DFT results

vanadium iron nickel silicide (VFeNiSi) in I-4m2, P = 4 GPa by DFT (PBE) -> change in volume -1.835 %
aluminum gallium tungsten oxide (Al3Ga3WO12) in R3, P = 9 GPa by DFT (PBEsol) -> change in volume -3.725 %
ZrRuBi intermetallic in P-62m, P = 2 GPa by DFT (PBEsol) -> change in volume -1.234 %
high-temperature hexagonal CsCuCl3 in P63/mmc, at 0.5 GPa by DFT (PBE) -> change in volume -3.193 %
zirconium molybdenum nitride (Zr3Mo2N5) in R-3m, P = 2 GPa by DFT (PBEsol) -> change in volume -0.655 %
GeSi2C2 in R3m, P = 0.5 GPa by rev-vdW-DF2 -> change in volume -0.505 %
SnSb in P6/mmm, at 3 GPa by DFT (r2SCAN) -> change in volume -4.834 %
ReAsF in P-6m2, P = 0.5 GPa by PBE+D3(BJ) -> change in volume -0.639 %